Formula, Symmetry, Case, Theory, Remark, Result
AlSiO3, P-31m, +0.5% biaxial strain in the (0001) plane, GLLB-SC, doubtful: the result may have an error that comes from the set-up or the analysis, computed band gap Eg 8.35 eV
TiSn2S6, P-31m, on the lattice of HfSn2S6, rev-vdW-DF2, -, DOS within ~0.2 eV of EF 0.170 states/eV per atom
W2TiS2Se4, P3m1, "-3.6% uniaxial strain along [11-20], other dimensions held", rev-vdW-DF2, -, computed band gap Eg 0.00 eV
Cr8Ir, #139, uniaxial [001] strain of +3%, vdW-DF-cx, -, DOS within ~0.2 eV of EF 1.056 states/eV per atom
Li6PO5Br, #216, (001) in-plane biaxial strain of +1%, hybrid DFT (HSE06), -, computed band gap Eg 7.01 eV
ZrCu3S4, #215, (001) in-plane biaxial strain of -1%, DFT (PBEsol), -, DOS within ~0.2 eV of EF 0.933 states/eV per atom; total energy per atom referenced to zero strain 1.648 meV per atom; ⟨σ∥⟩ (tension positive) -1.004 GPa
HfZr2CrN4, #5, -, hybrid DFT (HSE06), -, computed band gap Eg 0.00 eV
UBi2O6, #164, "+3% equibiaxial strain in (0001), other strain components zero", DFT (PBEsol), -, effective mass of electrons 4.58 mₑ
Cs2SnF2Br4, #12, -, hybrid DFT (HSE06), -, computed band gap Eg 3.76 eV
Li2Al, #63, -, hybrid DFT (HSE06), -, formation enthalpy -0.11 eV/atom
MnGaGe, #129, nonmagnetic calculation, r2SCAN-L, doubtful: it includes the strain energy of another functional's geometry, total energy relative to the ferromagnetically initialized calculation 440.5 meV per Mn atom
PrPd2In, #225, -, PBEsol+SOC, -, magnetization M 0.51 μB/atom
Sn2As2Te5, #164, "-1.5% equibiaxial strain in (0001), other strain components zero", r2SCAN+rVV10, -, computed band gap Eg 0.17 eV
C12H24N2Te2, #2, -, PET-OMAD-S+D3(BJ) (machine-learned potential), -, average volume per atom 9.2 A^3/atom
Hf3Ti2S5Se5, #8, -, vdW-DF-cx, doubtful: the gap is so narrow that the bands may be crossed or inverted, computed band gap Eg 0.05 eV
Bi2AlS4Cl, #12, P = 1.5 GPa, DFT (PBEsol), doubtful: it relaxed to a cell whose proportions differ from the given one's by over 8%, average volume per atom 20.8 A^3/atom